{"formula": "LaRhSi (001) surface", "sg": "P2_13", "case": "9.5 Å film", "xc": "r2SCAN+D3(BJ)+SOC", "density of states within about 0.2 eV of the Fermi energy [states/eV per atom]": 0.704}
{"formula": "AuAg2In (100) surface", "sg": "I4/mmm", "case": "6.1 Å film", "xc": "DFT (r2SCAN)", "remark": "doubtful", "vacuum work function [eV]": 4.4}
{"formula": "Ta4Cr (100) surface", "sg": "I4/m", "case": "7.2 Å film", "xc": "r2SCAN+rVV10", "E_surf [J m⁻²]": 3.4}
{"formula": "Zr2PtGeSi", "sg": "C2/m", "xc": "PET-OMat-S (machine-learned potential)", "formation enthalpy [eV per atom]": -1.0}
{"formula": "rutile iridium oxide", "case": "iridium-site lithium, 1 in 8", "xc": "DFT (r2SCAN)", "density of states within about 0.4 eV of the Fermi energy [states/eV per atom]": 0.458}
{"formula": "NaCdAs", "sg": "F-43m", "xc": "DFT (r2SCAN)", "polycrystalline longitudinal elastic wave velocity v_l [km/s]": 4.032, "polycrystalline shear wave velocity [km/s]": 2.314, "θ_D^el [K]": 267.5}
{"formula": "Ba2Pb4HfO8", "sg": "I4/mmm", "xc": "DFT-PBEsol", "remark": "doubtful: the cell and its end members may not have kept one structure", "excess enthalpy over a mechanical mixture of Fm-3m Ba6HfO8 and Fm-3m Pb6HfO8 [meV/atom]": -17.90}
{"formula": "Ti2TaNi2Al5", "sg": "P4/mbm", "xc": "EAM (force field)", "remark": "doubtful: it relaxed to a cell whose proportions differ from the given one's by over 8%", "average volume per atom [Å³ per atom]": 16}
{"formula": "BaIrPtO6", "sg": "P312", "case": "(11-20) surface, 7.9 Å film", "xc": "SevenNet-0 (machine-learned potential)", "E_surf [J m⁻²]": 0.9}
{"formula": "RhCoZnGa", "sg": "F-43m", "case": "neutral gallium vacancy defect, 32-atom cell, from the pure elements", "xc": "DFT-PBEsol", "remark": "doubtful", "E_form [eV]": 3.5}
{"formula": "Y6Ag4AlGa", "sg": "C2/m", "xc": "PET-OMAD-S (machine-learned potential)", "bulk modulus [GPa]": 68}
{"formula": "AgCuIn2S4", "sg": "I-42m", "xc": "DFT (r2SCAN)", "hole eff. mass (directional harmonic avg.) [m0]": 0.228}